DFT results

At the r2SCAN+rVV10 shifted to the HSE06 gap level, C9H12CuN4O4 [P-1] shows a refractive index at long wavelengths of 1.70, an electronic permittivity of 2.89, a refractive index at 589 nm of 1.73, a birefringence at long wavelengths of 0.299, a birefringence at 589 nm of 0.335 and a Abbe number of 31.